We ran LDA on Y2Ag2Mg3 (C2/m) (remark: doubtful: it includes the strain energy of another functional's geometry) and found that its heat of formation is -0.3 eV atom⁻¹.
When the (010) surface of Zr2AlSi2 (C2/c) (5.2 Å film) is calculated with r²SCAN+SOC, the electronic DOS in a window of about ±0.2 eV centered on the Fermi energy is 0.500 states/eV per atom.
When Y<sub>6</sub>Si<sub>2</sub>PTe<sub>3</sub> (C2/m) is calculated with r2SCAN, the electronic DOS in a window of about ±0.4 eV centered on the Fermi energy is 0.231 states/eV per atom.
We ran r2SCAN on Pt<sub>3</sub>Cu<sub>16</sub>Au<sub>2</sub>Zn<sub>3</sub> (C2) (widely separated impurity pair) and found that its unit-cell parameter a is 10.06 angstrom, its b is 8.977 angstrom, its c-axis lattice parameter is 6.853 angstrom and its minimum Au–Au separation is 4.224 angstrom.
When a molybdenum-on-platinum substitution in Cr3Si-type Ti<sub>3</sub>Pt (1 of 8 replaced) is calculated with HISS, the electronic DOS in a window of about ±0.4 eV centered on the Fermi energy is 0.832 states/eV per atom.
We ran r²SCAN+D3(BJ) on a freestanding sheet of GaTeSiAs (P3m1) (3 ML) and found that its cleaving energy is 0.3 J/m^2.
When CuBSTe (I2<sub>1</sub>2<sub>1</sub>2<sub>1</sub>) is calculated with r2SCAN, the heat of formation is -0.1 eV atom⁻¹.
We ran PBEsol on the Rh<sub>3</sub>BSn(100) surface (I4/mcm) (11.4 Å thick layer) and found that its electronic DOS in a window of about ±0.2 eV centered on the Fermi energy is 0.425 states/eV per atom.
We ran v2-sregTM on a lead-on-tin substitution in Nb<sub>6</sub>MoSn (Pm-3) (1 of 4 replaced) and found that its electronic DOS in a window of about ±0.4 eV centered on the Fermi energy is 0.744 states/eV per atom.
When W substituting for Nb in NbO (Pm-3m) (8.33% W) is calculated with LDA, the electronic DOS in a window of about ±0.4 eV centered on the Fermi energy is 0.454 states/eV per atom.
When the K<sub>4</sub>BeP<sub>2</sub>(11-20) surface (R-3m) (5.5 Å thick layer) is calculated with HSEsol, the VBM depth below vacuum is 2.1 eV.
We ran PET-OMAD-S (machine-learned potential) on TaRu<sub>5</sub>Si<sub>4</sub> (P4/mmm) and found that its lowest zone-centre optic mode frequency (negative when imaginary) is 49.78 cm⁻¹.
We ran r²SCAN+rVV10 on HfSe<sub>3</sub> (P2<sub>1</sub>/m) and found that its electronic DOS in a window of about ±0.4 eV centered on the Fermi energy is 0.049 states/eV per atom.
When a silicon-on-tin substitution (site 2 of 2) in FeSn<sub>2</sub> (Fmmm) (1 of 24 replaced) is calculated with r2SCAN, the electronic DOS in a window of about ±0.4 eV centered on the Fermi energy is 0.365 states/eV per atom, the total magnetic moment per cell is 0.000 μB and the maximum spin magnetic moment on a single atom is 2.255 μB.
When the Ag<sub>2</sub>AuGaF<sub>6</sub>(010) surface (C2/m) (4.3 Å thick layer) is calculated with PBEsol, the VBM depth below vacuum is 6.4 eV.
We ran HISS+SOC on TlCO2H(001) (Pnna) (8.7 Å film) and found that its calculated lowest direct bandgap is 4.413 eV.
When a silicon-on-palladium substitution in A15 V<sub>3</sub>Pd (with 12.5% silicon) is calculated with HSE06, the electronic DOS in a window of about ±0.4 eV centered on the Fermi energy is 0.650 states/eV per atom.
When AlGaSb<sub>2</sub>O<sub>8</sub> (P2) is calculated with PBEsol, the cell volume per atom is 10 Å^3/atom.
When Sr<sub>4</sub>Ni<sub>4</sub>Sb<sub>3</sub>AsN<sub>2</sub> (P1) is calculated with PBEsol, the electronic DOS in a window of about ±0.4 eV centered on the Fermi energy is 0.575 states/eV per atom and the enthalpy of mixing ΔH<sub>mix</sub> from the C2/m end members Sr<sub>2</sub>Ni<sub>2</sub>As<sub>2</sub>N and Sr<sub>2</sub>Ni<sub>2</sub>Sb<sub>2</sub>N is 9.867 meV per atom.
We ran EV93 on a (100) film of Ba2CdB2O6 (about 8 Å thick, with Ca for the outermost Ba) and found that its electron affinity χ is 2.3 eV.
When NaIrS<sub>2</sub> (P-3m1) is calculated with r2SCAN, the unit-cell parameter a is 3.638 angstrom, the c-axis lattice parameter is 6.263 angstrom, the calculated density is 6.461 g cm⁻³, the average nearest-neighbour interatomic distance is 2.521 angstrom and the shortest interatomic distance is 2.403 angstrom.
When TiAlCu<sub>3</sub> (R3m) is calculated with GAM (remark: doubtful: it includes the strain energy of another functional's geometry), the heat of formation is -0.1 eV atom⁻¹.
We ran PBEsol on the ScNi<sub>8</sub>P<sub>2</sub>(001) surface (C2/m) (6.7 Å thick layer) and found that its vacuum work function is 4.7 eV.
We ran PBEsol on neutral antisite magnesium on the gallium sublattice in Mg<sub>2</sub>FeGa<sub>3</sub> (P6<sub>3</sub>/mmc) (relative to the pure elements, supercell of 36 atoms) and found that its E<sub>f</sub> is 0.8 eV.